Simulation summary

disilicon dinitride oxide (Si2N2O) (space group Cmc21, no. 36), interstitial copper diffusion, path: the lowest for long-range travel along one line, charge 0 by r2SCAN (remark: the supercell may bias an open shell's anisotropy; not checked against measurements) -> lowest principal value of the elastic dipole difference, saddle point minus orientation-averaged ground state (positive = expansive) -2.2 eV, ΔP_2 (ΔP_1 ≤ ΔP_2 ≤ ΔP_3), principal values of the saddle-point elastic dipole minus the orientation-averaged ground-state dipole, positive = expansive 2.0 eV, max. principal value of the migration dipole tensor, transition state minus orientational average of the ground state (> 0 for expansion) 2.5 eV
theta-aluminum oxide, interstitial antimony diffusion, path: the lowest for long-range travel along one line, charge -1 by r2SCAN (remark: not checked against measurements) -> lowest principal value of the elastic dipole difference, saddle point minus orientation-averaged ground state (positive = expansive) -4.1 eV, ΔP_2 (ΔP_1 ≤ ΔP_2 ≤ ΔP_3), principal values of the saddle-point elastic dipole minus the orientation-averaged ground-state dipole, positive = expansive 4.1 eV, max. principal value of the migration dipole tensor, transition state minus orientational average of the ground state (> 0 for expansion) 13.7 eV
cubic aluminum arsenide, interstitial calcium diffusion, path: the lowest for long-range travel, charge +2 by r2SCAN (remark: not checked against measurements) -> lowest principal value of the elastic dipole difference, saddle point minus orientation-averaged ground state (positive = expansive) -6.1 eV, ΔP_2 (ΔP_1 ≤ ΔP_2 ≤ ΔP_3), principal values of the saddle-point elastic dipole minus the orientation-averaged ground-state dipole, positive = expansive 8.0 eV, max. principal value of the migration dipole tensor, transition state minus orientational average of the ground state (> 0 for expansion) 8.0 eV
cubic boron arsenide (space group F-43m, no. 216), interstitial calcium diffusion, path: the lowest for long-range travel, charge +2 by r2SCAN (remark: not checked against measurements) -> lowest principal value of the elastic dipole difference, saddle point minus orientation-averaged ground state (positive = expansive) -16.9 eV, ΔP_2 (ΔP_1 ≤ ΔP_2 ≤ ΔP_3), principal values of the saddle-point elastic dipole minus the orientation-averaged ground-state dipole, positive = expansive 12.5 eV, max. principal value of the migration dipole tensor, transition state minus orientational average of the ground state (> 0 for expansion) 12.5 eV
cuprite copper(I) oxide, interstitial nickel diffusion, path: the lowest for long-range travel, charge 0 by r2SCAN (remark: a rival form or path lies close; not checked against measurements) -> lowest principal value of the elastic dipole difference, saddle point minus orientation-averaged ground state (positive = expansive) -3.1 eV, ΔP_2 (ΔP_1 ≤ ΔP_2 ≤ ΔP_3), principal values of the saddle-point elastic dipole minus the orientation-averaged ground-state dipole, positive = expansive -1.4 eV, max. principal value of the migration dipole tensor, transition state minus orientational average of the ground state (> 0 for expansion) 2.8 eV
cubic indium(III) phosphide (space group F-43m, no. 216), interstitial chromium diffusion, path: the lowest for long-range travel, charge +1 by r2SCAN (remark: this method missed its lab check) -> lowest principal value of the elastic dipole difference, saddle point minus orientation-averaged ground state (positive = expansive) -0.9 eV, ΔP_2 (ΔP_1 ≤ ΔP_2 ≤ ΔP_3), principal values of the saddle-point elastic dipole minus the orientation-averaged ground-state dipole, positive = expansive -0.1 eV, max. principal value of the migration dipole tensor, transition state minus orientational average of the ground state (> 0 for expansion) 0.3 eV
cubic boron nitride, interstitial nickel diffusion, path: the lowest for long-range travel, charge 0 by HSE06 (remark: not checked against measurements) -> lowest principal value of the elastic dipole difference, saddle point minus orientation-averaged ground state (positive = expansive) -15.5 eV, ΔP_2 (ΔP_1 ≤ ΔP_2 ≤ ΔP_3), principal values of the saddle-point elastic dipole minus the orientation-averaged ground-state dipole, positive = expansive -7.7 eV, max. principal value of the migration dipole tensor, transition state minus orientational average of the ground state (> 0 for expansion) 20.9 eV
wurtzite beryllia (space group P63mc, no. 186), Vac_{O}-mediated F_{O} diffusion, path: the lowest for long-range travel within one plane, charge +1 by r2SCAN (remark: a rival form or path lies close; not checked against measurements) -> lowest principal value of the elastic dipole difference, saddle point minus orientation-averaged ground state (positive = expansive) 2.4 eV, ΔP_2 (ΔP_1 ≤ ΔP_2 ≤ ΔP_3), principal values of the saddle-point elastic dipole minus the orientation-averaged ground-state dipole, positive = expansive 3.4 eV, max. principal value of the migration dipole tensor, transition state minus orientational average of the ground state (> 0 for expansion) 11.8 eV
cubic yttria (space group Ia-3, no. 206), Vac_{O}-mediated S_{O} diffusion, path: the lowest for long-range travel, charge +2 by r2SCAN (remark: a rival form or path lies close; not checked against measurements) -> lowest principal value of the elastic dipole difference, saddle point minus orientation-averaged ground state (positive = expansive) -8.9 eV, ΔP_2 (ΔP_1 ≤ ΔP_2 ≤ ΔP_3), principal values of the saddle-point elastic dipole minus the orientation-averaged ground-state dipole, positive = expansive 7.6 eV, max. principal value of the migration dipole tensor, transition state minus orientational average of the ground state (> 0 for expansion) 11.3 eV
zinc-blende ZnS, Vac_{Zn}-mediated Ti_{Zn} diffusion, path: the lowest for long-range travel, charge 0 by HSE06 (remark: a rival form or path lies close; not checked against measurements) -> lowest principal value of the elastic dipole difference, saddle point minus orientation-averaged ground state (positive = expansive) -1.5 eV, ΔP_2 (ΔP_1 ≤ ΔP_2 ≤ ΔP_3), principal values of the saddle-point elastic dipole minus the orientation-averaged ground-state dipole, positive = expansive 3.5 eV, max. principal value of the migration dipole tensor, transition state minus orientational average of the ground state (> 0 for expansion) 4.7 eV
3C-gallium(III) phosphide, interstitial hafnium diffusion, path: the lowest for long-range travel, charge +4 by PBEsol (remark: not checked against measurements) -> lowest principal value of the elastic dipole difference, saddle point minus orientation-averaged ground state (positive = expansive) -7.5 eV, ΔP_2 (ΔP_1 ≤ ΔP_2 ≤ ΔP_3), principal values of the saddle-point elastic dipole minus the orientation-averaged ground-state dipole, positive = expansive 5.1 eV, max. principal value of the migration dipole tensor, transition state minus orientational average of the ground state (> 0 for expansion) 5.1 eV
zirconium orthosilicate (ZrSiO4) (space group I41/amd, no. 141), interstitial gallium diffusion, path: the lowest for long-range travel along one line, charge +3 by PBEsol (remark: not checked against measurements) -> lowest principal value of the elastic dipole difference, saddle point minus orientation-averaged ground state (positive = expansive) -0.1 eV, ΔP_2 (ΔP_1 ≤ ΔP_2 ≤ ΔP_3), principal values of the saddle-point elastic dipole minus the orientation-averaged ground-state dipole, positive = expansive 2.5 eV, max. principal value of the migration dipole tensor, transition state minus orientational average of the ground state (> 0 for expansion) 3.3 eV